First-principles data

With DFT (r2SCAN), we obtain for rhombohedral Cu₄Co₈Sn₃Si (R-3m) a N(E) within ~0.4 eV of E_F of 0.918 states/eV per atom, a spin polarisation near the Fermi level of -54.20 % and a maximum site-projected spin moment of 1.157 μ_B.

Calculations on orthorhombic AgGa₆Sn (Cmmm) (Cmmm-type ordering) with BEEF-vdW yield a N(E) within ~0.4 eV of E_F of 0.374 states/eV per atom.

With GAM, we obtain for FeNi9Zn2 (P4/mmm) (-1% biaxial strain in the (001) plane) a N(E) within ~0.4 eV of E_F of 1.008 states/eV per atom, a spin polarisation near the Fermi level of -56.50 % and a maximum site-projected spin moment of 2.986 μ_B.

With r2SCAN+rVV10, we obtain for CoNi12Cu3 (P4/mmm) a N(E) within ~0.4 eV of E_F of 1.036 states/eV per atom, a spin polarisation near the Fermi level of -67.42 % and a maximum site-projected spin moment of 2.061 μ_B.